Calculated properties

compound & system & method & remark & overlayer-induced change in work function ΔW [eV] \\
\hline
bare Al(111) surface & ordered monolayer of the thiol C11H22S (R-SH → RS* + ½ H2, R = undec-10-enyl), areal density 4.15 nm⁻², 2-molecule supercell & rev-vdW-DF2 & this kind of calculation missed its lab check; such changes were mostly too negative; a thicker slab binds a little more weakly & -0.52 \\